Within HSE, Th₃PbO₈ [P4/nbm] is found to have a volume of 14.3 A^3/atom.